First-principles data

Q: What does optB88-vdW give for TiF₂Br₂ (space group Cmmm) (biaxially strained by -0.8% in the (010) plane)?
A: The E_strain is 1.534 meV/atom and the mean in-plane stress σ∥ (positive = tensile) is -1.289 GPa.

Task: estimate the LAK result for Hf₅Te₄ (hafnium telluride) (space group I4/m) (remark: doubtful: it includes the strain energy of another functional's geometry).
Answer: enthalpy of formation -0.55 eV per atom

Q: What does DFT (PBE) give for MoRu₂Co intermetallic (space group P4/mmm) (at the lattice parameters of NbRu₂Co)?
A: The DOS within ~0.2 eV of EF is 0.928 states/eV per atom, the average band velocity magnitude at EF is 3.795 10⁵ m/s, the VRH shear modulus G is 141.2 GPa, the E_Hill is 354.3 GPa, the single-crystal elastic constant C11 is 380.4 GPa and the single-crystal elastic constant C12 is 161.7 GPa.

Q: What does MACE-MPA-0 (machine-learned potential) give for CsRbPdHgI6 (space group P4/nmm)?
A: The maximum phonon frequency at Γ (simulation cell) is 187.1 cm⁻¹ and the E − E(I4̄m2 ordering) is -0.250 meV/atom.

Q: What does DFT (PBEsol) give for Re2Si (space group P63/mmc)?
A: The atomic volume is 13.8 A^3/atom.

Task: estimate the GLLB-SC result for TiBaS₂H₂ (space group Pmm2).
Answer: calculated band gap Eg 1.27 eV

Task: estimate the MACE-MPA-0 (machine-learned potential) result for silver (space group Im3̄m).
Answer: single-crystal elastic constant C11 76.10 GPa, single-crystal elastic constant C12 81.15 GPa and single-crystal elastic constant C44 56.60 GPa

Q: What does DFT (PBEsol) give for In₃N₂Sb (space group P3m1)?
A: The atomic volume is 19.9 A^3/atom.

Task: estimate the MS2 result for CdHgSSe (space group Pmm2) (+3.6% biaxial strain in the (001) plane) (remark: doubtful: the gap is so narrow that the bands may be crossed or inverted).
Answer: calculated min. direct gap 0.125 eV

Q: What does DFT (PBEsol) give for Co₂AgCu₂ intermetallic (space group R3̄m)?
A: The atomic volume is 12.1 A^3/atom.

Task: estimate the PW91 result for AgAuSn₂ intermetallic (space group P3̄m1) (at the lattice parameters of AgCuSn₂).
Answer: DOS within ~0.2 eV of EF 0.337 states/eV per atom and average band velocity magnitude at EF 10.85 10⁵ m/s

Q: What does DFT (PBEsol) give for CoNiSi (space group F-43m) (remark: doubtful)?
A: The E_Hill is 46.05 GPa, the largest single-site spin moment (m_max) is 0.973 Bohr magnetons, the isotropic aggregate VS is 1.555 km s⁻¹ and the θD from elastic constants is 228.5 K.

Task: estimate the DFT (PBEsol) result for Cd₂GaIn₃O₈ (cadmium gallium indium oxide) (space group R3̄m) (remark: without LO-TO splitting).
Answer: highest-frequency Γ mode without LO–TO splitting 603 cm⁻¹

Task: estimate the SCAN result for HfNbAlC (hafnium niobium aluminum carbide) (space group P3m1).
Answer: DOS within ~0.4 eV of EF 0.317 states/eV per atom

Q: What does PW91 give for KMgSb (potassium magnesium antimonide) (space group P4/nmm) (biaxially strained by -3% in the (001) plane) (remark: doubtful)?
A: The orientationally averaged effective hole mass (harmonic average) is 0.486 m_0.

Q: What does DFT (PBE) give for BST50 (space group P4mm) ([100] axis strained uniaxially by -1.2%)?
A: The unit-cell edge length c is 8.245 Å, the crystallographic density Dx is 5.410 g/cm³, the mean NN distance is 2.068 Å, the min. O–1NN distance is 1.806 Å, the first-shell O bond distance (max.) is 1.993 Å and the average strain perpendicular to the loading direction is 0.542 %.

Q: What does SevenNet-l3i5 (machine-learned potential) give for In₂Pt₁₀CSe (space group Pmmm)?
A: The atomic volume is 16.2 A^3/atom.

Task: estimate the PBE+D3(BJ) result for stishovite (SiO2) (space group P42/mnm) (remark: doubtful: it includes the strain energy of another functional's geometry).
Answer: enthalpy of formation -2.74 eV per atom
Experimentally, SiO2 (P42/mnm) has a formation enthalpy of -874.4 kJ/mol (stishovite, 298 K).

Q: What does DFT (PBE) give for InGaN₂ (indium gallium nitride) (space group Ima2)?
A: The E − E(R3m ordering) is -12.62 meV/atom.

Task: estimate the DFT (PBEsol) result for Sn₂STe (space group Pmmn).
Answer: crystallographic density Dx 6.025 g/cm³, mean NN distance 2.910 Å, a 4.242 Å, lattice constant b 6.079 Å, unit-cell edge length c 8.487 Å and ⟨dNN⟩ (Sn site, 6-fold coordination) 3.017 Å

Task: estimate the BLYP result for LiIn₂Sn intermetallic (space group Fm3̄m).
Answer: lowest optical-branch frequency at the BZ center (negative for an imaginary mode) -27.24 cm⁻¹

Task: estimate the DFT (PBEsol) result for SnGe2N4 (space group R3m) (+3.6% shear strain between [1-100] and [11-20]) (remark: doubtful).
Answer: orientationally averaged effective hole mass (harmonic average) 0.838 m_0

Task: estimate the DFT (PBE) result for TiMo₂Co₂Si₃ (titanium molybdenum cobalt silicide) (space group Cmcm) (at 2 GPa).
Answer: DOS within ~0.4 eV of EF 0.520 states/eV per atom

Q: What does revPBE give for MoNbN₂ (molybdenum niobium nitride) (space group P6̄m2) ([0001] axis strained uniaxially by -0.8%)?
A: The calculated band gap Eg is 0.00 eV.